Calculated properties

HfSi (hafnium monosilicide) (space group #221) by r²SCAN (remark: doubtful: it includes the strain energy of another functional's geometry) -> formation energy -0.19 eV/atom; vs experiment: HfSi (Pnma): formation enthalpy = -0.737 eV/atom (298 K)